Simulation summary

Task: estimate the CHGNet 0.3.0 (machine-learned potential) result for Np [P4/nmm] ((001) biaxial strain, ε = +2%) (remark: doubtful: it relaxed to a cell whose proportions differ from the given one's by over 8%).
Answer: lowest optical phonon at the zone centre (negative if imaginary) 30.21 cm⁻¹